DFT results

[LAK on r²SCAN geometries] underdense amorphous InGaZnO4 of density 5.53 g/cm³, O atom (bonded to 1 In, 1 Ga and 2 Zn; 3.45 Å from the defect) at interstitial H (charge -1; as H on metal; nearest metals Zn at 1.6 Å, Zn at 2.0 Å, Zn at 2.6 Å, Ga at 3.1 Å and Ga at 3.2 Å) (remark: such values missed their lab check; a learned potential made the glass; usually not the lowest form at this charge): nuclear quadrupole coupling constant C_Q of ¹⁷O = 3.55 MHz